DFT (LDA) gives a CuInP2S6-type monolayer of CuBiP2Se6 at the transition state of uniform reversal with its dipole opposite to the polar form's (the polar form is taken with its dipole pointing up, in an applied vertical field D/ε0, positive upward, atoms held fixed) (remark: not checked against measurements) an energy relative to its polar form at 2 V/nm of 56.39 meV per 10-atom cell.

DFT (LDA) gives a CuInP2S6-type monolayer of CuBiP2S6 at the transition state of uniform reversal with its dipole opposite to the polar form's (the polar form is taken with its dipole pointing up, in an applied vertical field D/ε0, positive upward, atoms held fixed) (remark: not checked against measurements) an energy relative to its polar form at 2 V/nm of 175.49 meV per 10-atom cell.